DFT results

Calculations on the (110) surface of ScRhSb (F-43m) (slab: large) with BEEF-vdW, on RPBE's structures yield a BEEF-vdW oxygen adsorption energy E_ads of -1.46 eV.
With r2SCAN, we obtain for 3C-GeC a G of 162 GPa and an elastic modulus (E) of 378 GPa.
Calculations on the (112) surface of Fe3Co4Ge (P4/mmm) with the study of adsorption in BEEF-vdW (on RPBE's structures) yield a standard deviation of the oxygen adsorption energy over the BEEF-vdW ensemble of 0.23 eV.
With r2SCAN, we obtain for the (0001) ScVB4 surface (P6/mmm, #191) an electron work function of 3.45 eV.
With r2SCAN+rVV10, we obtain for MgIn2S4 (C2/m, #12) an elongation of the equilibrium crystal shape of 1.14, a Wulff shape flatness of 1.22, a Wulff area fraction of the main facet family of 48 %, a weighted surface energy γ̄ (Wulff shape) of 0.464 J m⁻², a nanoparticle formation energy (size 5 nm) of -0.924 eV atom⁻¹ and an ECS sphericity of 0.85.
With HSE06, we obtain for LuMoO4Cl (P-1) a heat of formation of -2.53 eV atom⁻¹.
With GW (G0W0@r2SCAN), we obtain for BaMg2O3 (Immm, #71) (start: r²SCAN) a calculated bandgap of 5.63 eV.
Calculations on RbK3(SeO3)2 (P-3, #147) with r2SCAN+rVV10 yield a G of 12 GPa and an elastic modulus (E) of 33 GPa.
With RPBE, we obtain for the (100) surface of rock-salt HfC (Fm-3m) (remark: on (100), next to C and Hf) a dissociative adsorption barrier of gas-phase H2 (RPBE) of 0.72 eV, a H2 dissociation TS energy (RPBE) of 0.72 eV and an E_ads(dissociated H2, adjacent fragments, RPBE) of 0.53 eV.
Calculations on SrPdGe3 (I4mm, #107) with r2SCAN yield a total magnetic moment per atom of 0.00 Bohr magnetons per atom.
Calculations on Ti4NbN4 (I4/m, #87) with r2SCAN yield a heat of formation of -1.72 eV atom⁻¹.
With r2SCAN+rVV10, we obtain for Ti2RuIr (Fm-3m, #225) a heat of formation of -0.86 eV atom⁻¹.